crystal  symmetry  case  theory  result
Y11AuF36  P1  -  r2SCAN  total magnetic moment per atom 0.0 μB/atom
Bi2SnSe4  R-3m, #166  -  r2SCAN  DOS effective mass of electrons m_de 0.18 m0; valence-band DOS effective mass 0.21 m0; r2SCAN-calculated average m_h* 0.21 m0; minimum CB to CB+1 separation ΔE_min around the CBM 0.82 eV; lightest principal electron mass 0.15 m0; heaviest principal electron mass 0.38 m0
Ti2InN  P63/mmc, #194  -  LDA  formation energy -1.3 eV per atom
L21 Co2MnAl  -  (110) surface  r2SCAN  DFT-r2SCAN adsorption energy of atomic carbon 1.343 eV; CH3 adsorption energy (r2SCAN) -0.06 eV; E_ads(C) − E_ads(CH3) (r²SCAN) 1.41 eV